We ran mBJ on O7Pb3Zr2 (No. 139) (pressure: 6 GPa) and found that its harmonic average of the effective mass of holes over crystal directions is 0.610 m_e.